First-principles data

Q: What does rev-vdW-DF2 give for the dissociation of adsorbed CH$_{2}$C(CH$_{2}$)NCH into adsorbed CH$_{2}$C(CH$_{2}$)N and CH on the Si-terminated CoSi$_{2}$(111) surface (remark: this method missed its lab check)?
A: The activation barrier from the adsorbed reactant is 0.86 eV.